the Fm-3m NaF(100)/Fm-3m KI(100) interface was studied in r2SCAN+rVV10, where its work of separation equals 0.206 J/m^2, its shortest nearest-neighbour distance across the interface equals 2.93 Å and its interfacial dipole energy equals -0.240 eV.